[DD-PBE0 on HSE06 geometries] α-Al₂O₃, P replacing Al, charge -1, spin 1/2, about C3 symmetry, nucleus: Al with 6 O at 1.84 to 1.98 Å, 3.19 Å from the atom with the most spin, mean of 3 alike: quadrupole coupling constant CQ(²⁷Al) = -4.00 MHz, integrated spin magnetization in the atom's Voronoi volume = 0.000 electrons
[hybrid DFT (HSE06)] wurtzite AlN in P6₃mc, N on the Al site, charge -2, spin 1, about Cs symmetry, nucleus: Al with 4 N at 1.88 to 1.90 Å, 5.41 Å from the atom with the most spin, mean of 2 alike (remark: the sign means little, as η is near 1): quadrupole coupling constant CQ(²⁷Al) = -2.55 MHz, EFG asymmetry parameter η = 0.97
[DD-PBE0 on HSE06 geometries] wurtzite GaN in P6₃mc, pair made of Al replacing Ga and a missing Ga atom, charge -1, spin 1, about C1 symmetry, nucleus: Al with 4 N at 1.80 to 1.92 Å, part of the defect, 3.87 Å from the atom with the most spin: quadrupole coupling constant CQ(²⁷Al) = -8.36 MHz, integrated spin magnetization in the atom's Voronoi volume = -0.001 electrons